At the TASK level, an As dangling bond (backed by one As, one Ga and one In) with added NH2 near the interface of Al2O3 on As-terminated In0.5Ga0.5As(001) (1.3 Å into the In0.5Ga0.5As from interface 2, the lower As-terminated (001) face of In0.5Ga0.5As against Al2O3) (remark: one site in one model; a lower structure may be missing; the passivant also bonds to other atoms; the defect moves or rebonds away from this site; its depth differs with its charge; the same calculation in HSE06 missed its lab check) shows a transition level above valence band of In0.5Ga0.5As (0/-2) of 0.53 eV.
According to r2SCAN meta-GGA, an H interstitial near the interface of pseudomorphic In0.5Ga0.5As with InP(001) (3.4 Å into the InP from interface 1, bonded to 1 P at charge +1, bonded to 1 In at charge -1) (remark: one site in one model; one charge is only metastable; its depth differs with its charge; the same calculation in HSE06 missed its lab check) has a transition level above valence band of In0.5Ga0.5As (+1/0) of 0.87 eV, a transition level above valence band of In0.5Ga0.5As (+1/-1) of 0.59 eV and a transition level above valence band of In0.5Ga0.5As (0/-1) of 0.32 eV.